{"compound": "[Ru(NH₃)₃(H₂O)₃]²⁺ dissolved in water", "system": "octahedral, S = 0", "method": "B3LYP-D4/C-PCM with no outer waters", "O–H bond length for the most positively charged H [Å]": 0.971, "zero point energy EZP [kJ/mol]": 504.2, "CN(Ru)": 6}
{"compound": "(0001)-oriented α-Al₂O₃ with its surface hydroxylated to 15.3 bridging OH per nm²", "system": "O atom (in C5HF6O2, which has no bond to the surface; bonded to C; accepting an H bond from O; one of 2 alike) of reacted hexafluoroacetylacetone (enol) (split into C5HF6O2 (with no bond to the surface) and H (on O)), θ = 0.73 nm⁻²", "method": "r²SCAN+rVV10", "remark": "other products may be lower", "O-C bond distance [Å]": 1.24, "H···A distance as acceptor A in O–H···A [Å]": 1.85, "z coordinate relative to the highest non-hydrogen atom of the slab without adsorbate [Å]": 2.4}